When brittle cleavage on a (10-10) plane containing an interstitial hydrogen layer in hexagonal Si3N4 (silicon nitride) (P63/m, #176) (β-Si3N4 prototype, Γ_H = 9.06 nm⁻² or 2 per primitive cell of the fracture plane, cell charge q = 0, fracture through the 1.24 Å interlayer gap, two Si-terminated faces) is calculated with PBEsol on rescaled r2SCAN geometries (remark: not checked against measurements; may be of another magnetic state; may depend on the slab's thickness), the change in the relaxed work of separation per H atom (its segregation energy from the crystal to the new surface, negative if it embrittles) is -2.58 eV, the relative change in the relaxed work of separation (from the pure crystal's) is -80.9 % and the relaxed work of separation (both faces together) is 0.877 J/m².